Computed values

Crystal; Space group; System; Theory; Remark; Result; observed
AlCoGe; No. 129; -; PBEsol+DMFT; -; "largest lasting moment of a d shell in the paramagnet 0.268 μB; largest instantaneous moment of a d shell 1.354 μB; mass enhancement of the quasiparticles 1.465"; -
Ba2TlTaO6; Fm-3m; -; PBEsol; without LO-TO splitting; highest zone-center phonon 802 cm-1; -
ordered Hf0.5Zr0.5N; No. 123; -; LDA; -; "density of states within about 0.2 eV of the Fermi level 0.300 states/eV per atom; mean Fermi velocity 10.28 10⁵ m/s; energy relative to the P63/mmc structure 38.61 meV/atom"; -
AgYSrS2Se; No. 63; -; PBEsol; -; static dielectric constant 18.6; -
orthorhombic tridymite (SiO2); No. 20; -2% uniaxial strain along [001]; HSE06+BSE; -; "binding energy of the lowest direct exciton 1.310 eV; refractive index at 589 nm with excitons 1.535"; "unstrained SiO2 (quartz, P3121): refractive index = 1.553 (at 589.3 nm, 293 K); unstrained SiO2 (α-quartz, P3121): exciton binding energy = 0.6 eV (single crystal, approximate, absorption edge minus first exciton peak)"
IrNaTe2; No. 194; -0.75% biaxial strain in the (0001) plane; HSE06; -; calculated band gap 1.07 eV; -
Ni3Se4O2; R3; -; r2SCAN+rVV10; doubtful: the cell and its end members may not have kept one structure; energy of mixing from NiO2 and NiSe2 in the P-3m1 structure 256.8 meV/atom; -
CuGaGe2O6; R3; -; PBEsol; -; "density of states within about 0.2 eV of the Fermi level 0.485 states/eV per atom; shear modulus (Hill average) 65.09 GPa; Young's modulus (Hill average) 174.0 GPa; elastic constant C11 354.5 GPa; elastic constant C12 154.2 GPa; elastic constant C13 93.60 GPa"; -
AlGaSe2; Cm; -; rVV10; -; electron effective mass 0.24 m_e; -
CsAuF5; C2/m; -; PET-MAD-S 1.6 (machine-learned potential); -; volume 18.1 Å³/atom; -
K5H4F; C2/m; -; LDA; -; calculated band gap 3.42 eV; -
ZnCd5Se6; No. 156; on the lattice of Cd5ZnS6; GLLB-SC; -; calculated smallest direct gap 1.708 eV; -